Simulation summary

Compound & Space group & Method & Result \\
\hline
EuAm3V4O16 & P-4m2 & DFT (r2SCAN) & nearest neighbours (V–O) 1.70 Å; nearest neighbours (Am–O) 2.35 Å; nearest neighbours (Eu–O) 2.38 Å \\
(H3O)2H2P2O6 & Pccn & r2SCAN+rVV10 & mean electron effective mass 1.20 electron masses \\
MgZr5Sb3 & P63/mcm & DFT (r2SCAN) & states at the Fermi level per eV per atom of its element (Zr 4d) 0.73; states at the Fermi level per eV per atom of its element (Sb 5s) 0.008; states at the Fermi level per eV per atom of its element (Sb 5p) 0.10 \\
C4H16In2N2Sb2Se7 & C2/c & hybrid DFT (HSE06) & theoretical band gap 3.00 eV \\
TaOBr3 & C2/m & r2SCAN+rVV10 & quadrupole coupling size (O) 0.177 MHz; highest NQR line (O) 0.053 MHz \\
barium magnesium silver silicide (BaMg2AgSi) & I4mm & DFT (r2SCAN) & mean interband ε2 from 800 to 2500 nm 13 \\
rubidium chromium oxide (Rb2CrO3) & C2/c & r2SCAN+U & hole mass (along c) 9.4 m_e; hole mass (along b) 30 m_e \\
Ti4CN & P21/c & DFT (r2SCAN) & absorption of a small sphere in water (400 to 700 nm) 14 μm²/μm³; absorption of a small sphere in water (700 to 1350 nm) 6.5 μm²/μm³ \\
thallium silver manganese chloride (TlAg2MnCl6) & P1 & r2SCAN+U+rVV10 & electrons per atom (filled shells, Tl 6s) 2.0; band centre from the Fermi level (filled shells, Tl 6s) -3.44 eV; electrons per atom (filled shells, Tl 6p) 0.8; electrons per atom (filled shells, Ag 4d) 9.7; band centre from the Fermi level (filled shells, Ag 4d) -2.82 eV; electrons per atom (filled shells, Mn 3d) 5.2 \\
iron cobalt rhodium nitride (FeCo2RhN) & P4/mmm & DFT (r2SCAN) & mean Bader charge (Fe) 0.88 e; mean Bader charge (Co) 0.56 e; mean Bader charge (Rh) -0.56 e; mean Bader charge (N) -1.43 e \\
pyrochlore Lu2Ti2O7 & - & GW (G0W0 from r2SCAN) & theoretical least direct gap 4.62 eV; quasiparticle weight at valence top 0.75; quasiparticle weight at conduction bottom 0.75; theoretical band gap with spin-orbit coupling 4.53 eV; theoretical least direct gap with spin-orbit coupling 4.60 eV \\
intermetallic MnZn2Al & P4/mmm & DFT (r2SCAN) & width of hyperbolic range 0.00 eV; mean interband ε2 from 800 to 2500 nm 17 \\
intermetallic VNiIr & Cm & DFT (r2SCAN) & log moment slope with log volume 12.2; hydrostatic bulk modulus 273 GPa \\
intermetallic Ti2VGa & Ama2 & DFT (r2SCAN) & volume 15.5 Å³ per atom \\
TiW4Cr & C2/m & DFT (r2SCAN) & mean Bader basin volume (Ti) 9.4 Å³; mean Bader basin volume (W) 17.4 Å³; mean Bader basin volume (Cr) 11.9 Å³ \\
potassium sodium silver chloride (KNa2Ag3Cl6) & C2/m & r2SCAN+rVV10 shifted to the HSE06 gap & refractive index at long wavelengths 1.79; electronic permittivity 3.21; refractive index at 589 nm 1.82; birefringence at long wavelengths 0.023; birefringence at 589 nm 0.025; Abbe number 39 \\